Computed values

Crystal; Space group; Method; Heat of formation [eV atom⁻¹]
tetragonal NbFeNiGa; I-4m2; r2SCAN+rVV10; -0.16